[r2SCAN] B on Si's site with added H near the interface of SiO2 on Si0.75Ge0.25(001) strained to Si, 3.5 Å into the Si0.75Ge0.25 from interface 1 (remark: one site in one model; one charge is only metastable; its depth differs with its charge; the same calculation in HSE06 missed its lab check): transition level above valence band of Si0.75Ge0.25 (-1/-2) = 1.09 eV